DFT results

We ran SevenNet-0 (machine-learned potential) on ordered In1.5Al0.5PBi (space group P1) and found that its bulk modulus B0 is 40 GPa.
When CdSbO2F (space group P21/m) (+2% uniaxial strain along [010]) is calculated with r²SCAN+D3(BJ), the reciprocal of the direction-averaged inverse hole effective mass is 0.918 mₑ, the strain energy is 2.062 meV/atom and the uniaxial stress (tension positive) is 2.156 GPa.